Computed values

- Ta3Sn (space group Pm-3m, #221): GGA-PBEsol density of states within about 0.2 eV of the Fermi level 0.973 states/eV per atom
- In6SSe2Te6, isolated sheet: PBE+D3(BJ) density of states within about 0.2 eV of the Fermi level 0.357 states/eV per atom
- NbW3Mo2 (space group Amm2), +0.75% uniaxial strain along [010]: r²SCAN density of states within about 0.2 eV of the Fermi level 0.412 states/eV per atom, energy relative to the unstrained cell 0.865 meV/atom, uniaxial stress, positive in tension 2.507 GPa
- MoHfP2 (space group P-3m1), +1.2% uniaxial strain along [11-20]: r²SCAN density of states within about 0.2 eV of the Fermi level 0.399 states/eV per atom
- Hf2Ag (space group I4/mmm, #139): PBE+SOC density of states within about 0.2 eV of the Fermi level 0.425 states/eV per atom, mean Fermi velocity 4.524 10⁵ m/s
- Co3PdSi4 (space group R3, #146): LDA density of states within about 0.2 eV of the Fermi level 0.419 states/eV per atom
- Te (space group Pm-3m, #221): WC+SOC density of states within about 0.2 eV of the Fermi level 0.578 states/eV per atom, mean Fermi velocity 14.17 10⁵ m/s
- BaPtSb (space group P-6m2, #187): WC density of states within about 0.2 eV of the Fermi level 0.675 states/eV per atom
- Au2AgSn (space group Amm2, #38), +3% uniaxial deformation along [001]: GGA-PBEsol density of states within about 0.2 eV of the Fermi level 0.287 states/eV per atom, uniaxial stress, positive in tension 0.767 GPa
- dyscrasite (Ag3Sb) (space group Pmm2, #25): WC density of states within about 0.2 eV of the Fermi level 0.291 states/eV per atom, mean Fermi velocity 9.335 10⁵ m/s
- MoHf3N4 (space group R-3m, #166), at 1.5 gigapascals: r²SCAN density of states within about 0.2 eV of the Fermi level 0.399 states/eV per atom
- VNbCN (space group Pmm2, #25): r2SCAN+rVV10 density of states within about 0.2 eV of the Fermi level 0.516 states/eV per atom